DFT results

Formula; Symmetry; Method; Remark; Energy of formation [eV/atom]
orthorhombic AlMgZr₂; Cmmm, no. 65; PBEsol+SOC; doubtful: it includes the strain energy of another functional's geometry; -0.19
monoclinic La₂Ba₂O₂SeS₂; C2/m, no. 12; SevenNet-0 (machine-learned potential); -; -2.53
monoclinic ordered CuGaTe₀.₅S₁.₅; C2, no. 5; GGA-PBEsol; -; -0.49
orthorhombic Al₄CuPtRu₂; C222, no. 21; r2SCAN+SOC; -; -0.64